First-principles data

crystal  symmetry  case  theory  result
Ba4FeNbO8  P21/c  (100) surface  r2SCAN+U  ionization energy 2.90 eV
MnIn4  Im-3m, #229  (100) slab  DFT-r2SCAN  surface energy 0.76 J/m2